{"compound": "a-InGaZnO4 at a low density of 4.75 g/cm³", "system": "In atom (with a share of the trapped electrons; neighbours O at 2.13, 2.20, 2.25 and 2.26 Å; nearest metal Zn at 2.61 Å; 2.6 Å from the defect) at interstitial H (charge -1; as a hydroxyl; nearest metals Zn at 2.3 Å, Ga at 2.3 Å, In at 2.6 Å, In at 2.8 Å and In at 2.8 Å)", "method": "r2SCAN ΔSCF", "remark": "not checked against measurements; a learned potential made the glass; it may ionize in a larger cell; metals trap two of the electrons, and in HSE06 such forms are almost never as stable as charge +1; includes a lasting rearrangement of the glass; without the cell's charged background, about 0.2 eV higher per unit of positive charge", "In 3d core-level binding energy shift relative to the In average in the defect-free film [eV]": -0.75}